Formula, Space group, Method, Remark, "Energy of mixing ΔE_mix (reference states: MnCoSi and MnIrSi, both in space group Pnma) [meV per atom]"
orthorhombic IrCoMn2Si2, "Pmc2_1, No. 26", GGA-PBEsol, doubtful: it includes the strain energy of another functional's geometry, 13.24